First-principles data

gaseous GeMe3(OPh), name: trimethyl(phenoxy)germane by ωB97M-V//ωB97X-D3(BJ) (remark: not checked against measurements; the ion is at best metastable) => EA_adiab -0.62 eV, vertical detachment energy of the anion 2.13 eV
the aqueous reaction H2O2 + Al(OH)2(SbH2)(H2O) → H2O + Al(OH)2(OSbH2)(H2O), undissociated molecules at 1 mol/L in pure water, no explicit solvent by DLPNO-CCSD(T)/CBS//B3LYP-D4 plus ωB97M-V/SMD solvation (remark: checked against only a few measurements) => free energy of reaction ΔGr (T = 25 °C) -439.8 kJ mol⁻¹
the aqueous cleavage of the Si-Si bond of SiHF-Si on an edge of a ten-atom cage cut from silicon and capped with H, as on a (100) face (a cluster model of silicon) by F⁻, 3 further explicit waters, etchant at 1 mol/L, associative path by LC-ωPBE-D3(BJ)/SMD//B3LYP-D4 (remark: this method missed its lab check) => Gibbs free energy of the reactant complex relative to the separated reactants at 25 °C 37.2 kJ mol⁻¹, ΔG of the first intermediate (adduct) vs. separated reactants at 25 °C 11.1 kJ mol⁻¹, relative Gibbs energy ΔG of INT2 (bond cleaved, incoming group bound to the central atom, 25 °C, separated reactants as zero) 66.9 kJ mol⁻¹, ΔG(isolated reactants → TS3) at 25 °C with the Si-O bond forming in TS3 78.9 kJ mol⁻¹, relative free energy ΔG of the bond-cleaved intermediate Int3 bearing a new group on the centre at 25 °C (separated reactants taken as zero) 70.5 kJ mol⁻¹, fourth transition-state free energy with respect to infinitely separated reactants (hydrogen transfer, 25 °C) 71.4 kJ mol⁻¹
N on O's site in amorphous InGaZnO4 (cooled at 270 K/ps), at an O site originally bonded to Ga at 1.87 Å, Zn at 2.03 Å, Zn at 2.05 Å, In at 2.26 Å by HSE06 (relaxed in HSE06) (remark: a learned potential made the glass; not checked against measurements, and a related check on crystals missed; one site in one model) => ΔE for filling V_O with ½N2 (q = 0 → -1, EF = E_CBM, negative if favorable) -0.47 eV, ΔE for filling V_O with ½N2 (q = +2 → -1, EF = E_CBM, negative if favorable) -0.01 eV
parallel bilayer of WSi2N4 midway between AbBcBbA BcCaCcB and AbBcBbA CaAbAaC stacking, sites lettered from the bottom, anions in capitals by rev-vdW-DF2 (remark: not checked against measurements; sensitive to the choice of valence shells) => energy relative to AbBcBbA BcCaCcB stacking 11.60 meV per unit cell, van der Waals gap (distance between facing atomic planes) 3.082 Å
P in place of one Ta atom 1.2 Å below the Si-terminated TaSi2(10-12) surface, P relaxes off the site by rev-vdW-DF2 (remark: this method missed its lab check on pure metals; metastable, as the impurity lies lower away from the site) => E_subst for P replacing Ta, with μ(P) = E(PH3, gas) − (3/2)E(H2, gas) and μ(Ta) = E(solid Ta) per atom 1.91 eV
fluorine substituting for oxygen in amorphous gallium zinc oxide with Ga:Zn = 2:1, at an O site originally bonded to Ga at 1.85 Å, Ga at 1.92 Å, Zn at 2.20 Å, Zn at 2.24 Å by r²SCAN (remark: a learned potential made the glass; not checked against measurements; one site in one model; may include the glass's own relaxation; includes a lasting rearrangement of the glass) => (+/-) thermodynamic transition level below the conduction band edge -0.88 eV
H-covered InP(001)-2×2, reaction H* → H(g) (desorption of a radical) at a surface P atom, one H on each dimer, 1.39 nm² cell by rev-vdW-DF2//r2SCAN+rVV10 (remark: not checked against measurements) => E_desorption 3.36 eV
non-crystalline Ta2O5 with 4.7 surface OH groups per square nanometer, reaction OH* + BuPO3H2 → O2P(OH)Bu* + H2O (BuPO3H2 = butylphosphonic acid), 1.27 nm² cell, gas at 10 Pa by transition-state theory on optB88-vdW//r2SCAN+rVV10 (remark: r2SCAN+rVV10 missed its lab check on sticking probabilities; a higher saddle may lie on the way; a lower path may exist; one patch of a glass that a learned potential made; the slab has a lower form; with estimated vibrations) => Arrhenius activation energy referenced to the adsorbed state at 250 °C 0.16 eV, log10(k/s⁻¹) from the adsorbed state at 250 °C 12.0, decadic logarithm of the reverse reaction rate constant, k in s⁻¹, at 250 °C 12.4, decadic logarithm of the reaction probability per incident molecule at 250 °C 0.0
Al(CH3)2ClI_ads → Al(CH3)2Cl_ads + I_ads on aluminum-terminated Al3Ti(110) by rev-vdW-DF2 (remark: this method missed its lab check) => activation energy (Ea) relative to the adsorbed reactant state 0.48 eV
aqueous reaction HF + H10OSi5 (SMILES O[SiH]1[SiH2][SiH2][SiH2][SiH2]1) → SiHF(OH)(SiH2SiH2SiH2SiH3), undissociated molecules at 1 mol/L in pure water, no explicit solvent by ωB97M-V/C-PCM//B3LYP-D4 (remark: checked against only a few measurements) => free energy of reaction ΔGr (T = 25 °C) -122.7 kJ mol⁻¹
MoCl6⁻ (aq), octahedral, doublet by ωB97M-V/SMD//B3LYP-D4 with no outer waters => HOMO energy level (E_HOMO) -9.692 eV, lowest unoccupied molecular orbital (LUMO) energy (state may be diffuse) -3.016 eV, ΔE_solv (continuum model) -162.2 kJ mol⁻¹, dipole moment about the center of mass 0.00 D
fluorinated silica glass (SiOF) at 7 at.% F (simulated as Si36F8O68), one NH3 molecule, at one cell's bottleneck, in a ring of 10 Si and 10 O atoms, centred 1.72 Å from the nearest atom of the undisturbed glass, closest contact N to Si 2.00 Å by PBE0-D3(BJ) on r2SCAN+rVV10 geometries (remark: not checked against measurements; the glass is a bond-switching model) => energy barrier for permeation from the gas phase to the highest saddle point on the most favourable path through the glass 0.25 eV, energy barrier for diffusion along the easiest path through the glass (highest point minus lowest-energy site) 0.70 eV
single Co adatom on Ru(0001) with Al in a quarter of its top layer by r2SCAN+rVV10 (remark: this method missed its lab check on metal adatoms; the slab's magnetism may be an artefact; the added element's arrangement is assumed) => E_ads (vs. isolated atom, negative = bound) -3.963 eV
freestanding anatase (I41/amd) TiO2 (112) slab with 6 cation layers, with 3 H2O taken up on each face per 29 Å² cell by HSE06 on r2SCAN+rVV10 geometries (remark: not checked against measurements; some molecules are loosely bound and turn easily; sensitive to the arrangement of H; the k-mesh can miss a band edge) => electron affinity (EA) based on the bulk conduction band edge, averaged over the top and bottom surfaces 4.16 eV
(100) germanium with a 2×1 dimer reconstruction and every dimer atom singly H-terminated, etch step (*Ge)2(*GeH)GeH + H2O(g) → (*Ge)2GeH(OH) + *GeH2 (H2O breaking the Ge-Ge dimer bond), 1.28 nm² cell by transition-state theory on rev-vdW-DF2//r2SCAN+rVV10 (remark: r2SCAN+rVV10 missed its lab check on barriers) => log10 of the reaction rate per free site in s⁻¹ from the gas phase at 1 Torr and 25 °C -14.0, log10 of the reaction rate per free site in s⁻¹ from the gas phase at 1 Torr and 250 °C -6.6, log10 of the reaction rate per free site in s⁻¹ from the gas phase at 1 Torr and 600 °C -2.5, log10 of the forward rate constant (s⁻¹) at 25 °C, starting from the adsorbed reactant -6.8
gas-phase dissociative electron attachment e⁻ + MgH(tBu) → MgH + tBu⁻ by r2SCAN-D4//ωB97X-D3(BJ) (remark: not checked against measurements) => reaction threshold energy from thermochemistry at 0 K 1.91 eV
Sn substituting for Si at the (011) twin boundary in C54 TiSi2, one solute atom per 1.13 nm², with a the shortest axis and c the longest by PBEsol (remark: not checked against measurements) => free-surface minus interface segregation energy per solute atom (Rice-Wang, negative = embrittling), with the most stable site on either fracture surface -1.69 eV
the reaction CH2C(CH)NC(CH3)NC(CH2)CH2* → CH2C(CH2)NC(CH3)NCCH2* + CH* on Ni-terminated δ-Ni2Si(100) (axes b < a < c) by harmonic transition-state theory on optB88-vdW//rev-vdW-DF2 (remark: the same calculation in rev-vdW-DF2 missed its lab check on barriers) => log10 k_fwd (s⁻¹) at 200 °C -1.2, log10 k_fwd (s⁻¹) at 300 °C 1.4, log10 k_fwd (s⁻¹) at 400 °C 3.2, log10 of the backward rate constant in site⁻¹ s⁻¹ at 300 °C and unit coverages 7.4
a-In–Ga–Zn–O with cation ratio In:Ga:Zn = 1:2:1, Zn atom (bonded to 5 O; 3.44 Å from the defect) at an O vacancy holding one H (charge +1; as H on metal; the missing O was bonded to 1 In, 2 Ga and 1 Zn; nearest metals Zn at 1.9 Å, In at 2.0 Å, Ga at 2.4 Å, Ga at 2.9 Å and Ga at 3.2 Å) by LAK on r2SCAN geometries (remark: such values missed their lab check; a learned potential made the glass; includes a lasting rearrangement of the glass; the sign means little, as η is near 1) => ⁶⁷Zn C_Q -16.4 MHz
gas-phase reaction Al(dmap)(CH3)2 → Al(CH3N(CH2)CH2CH(CH3)O)(CH3) + CH4, dmap: 1-dimethylamino-2-propoxide by rev-vdW-DF2//PBE0-D3(BJ) (remark: not checked against measurements) => ΔH_rxn at 298 K 91.1 kJ mol⁻¹
hydroxylated α-quartz SiO2(0001) (9.7 geminal OH/nm²), C atom (bonded to 3 H and Al; one of 2 alike) of intact adsorbed AlMe2(OiPr), coverage 0.70 per nm² by HSE06 ΔSCF on r2SCAN+rVV10 geometries (remark: not checked against measurements) => shift in C 1s binding energy from that of C bonded to 3 H and Al in dimethylaluminum isopropoxide (DMAI) vapor -0.98 eV
the gas-phase dissociative ionization e⁻ + Rh(C2H4)2 → Rh(C2H4) + C2H4⁺ + 2 e⁻ by ωB97M-V//ωB97X-D3(BJ) (remark: not checked against measurements) => reaction threshold energy from thermochemistry at 0 K 11.61 eV
a-In–Ga–Zn–O with cation ratio In:Ga:Zn = 5:1:6, O atom (bonded to 1 In and 3 Zn; 2.97 Å from the defect) at an O vacancy (charge 0; the missing O was bonded to 1 In, 1 Ga and 2 Zn; nearest metals Ga at 1.5 Å, In at 2.0 Å, Zn at 2.1 Å, Zn at 2.8 Å and Zn at 2.9 Å) by HSE06 on r2SCAN geometries (remark: such values missed their lab check; a learned potential made the glass) => C_Q (e²qQ/h) of ¹⁷O 3.57 MHz